First-principles data

amorphous InGaO_x (In/Ga = 1/1), O atom (bonded to 1 In and 2 Ga; 3.43 Å from the defect) at an O vacancy holding two H (charge +2; as one H on metal and a hydroxyl; the missing O was bonded to 2 In and 2 Ga; nearest metals Ga at 2.0 Å, In at 2.3 Å, Ga at 2.3 Å, In at 3.0 Å and In at 3.3 Å) by HSE06 on r2SCAN geometries (remark: such values missed their lab check; a learned potential made the glass) → ¹⁷O C_Q 5.95 MHz